1. KV2Te3 (100) (P21/m): r2SCAN+rVV10 ionization energy 2.11 eV
2. HfAl2Ge (I4/mmm), (001) surface: r2SCAN surface energy 1.28 J/m2
3. CsI (Fm-3m): r2SCAN+rVV10 shear modulus 5 GPa, Young's modulus 12 GPa; vs measured: CsI (CsCl type, Pm-3m): shear modulus = 7.3 GPa; CsI (Pm-3m): Young's modulus = 18 GPa
4. Th3Ni3Sn4 (110) (I-43d): r2SCAN adsorption energy of whole H2S in r2SCAN -0.82 eV
5. CuMn2O6 (0001) (P-31m): r2SCAN+U+rVV10 work function 7.44 eV
6. Ca2Ti2O5Cl2 (I4/mmm): r2SCAN+rVV10 volume 15.2 Å³/atom
7. La2AgIn8 (113) (P4/mmm): r2SCAN surface energy 0.68 J/m2
8. Cu(CO)(HSO4) (P21/c), (100) surface: r2SCAN+rVV10 surface energy 0.11 J/m2
9. La2AlGe2 (130) (Immm): r2SCAN+rVV10 work function 3.24 eV
10. Tl3TaTe4 (I-43m): r2SCAN density 7.29 g/cm³, energy above competing phases -25 meV/atom, cohesive energy 3.31 eV/atom
11. defect chalcopyrite HgGa2S4 (103) (I-4): r2SCAN surface energy 0.54 J/m2
12. scheelite-type NaIO4 (I41/a): HSE06 calculated least direct gap 4.13 eV, density 4.10 g/cm³, energy above competing phases 132 meV/atom; vs measured: density = 4.12 g/cm³ (tetragonal, single crystal)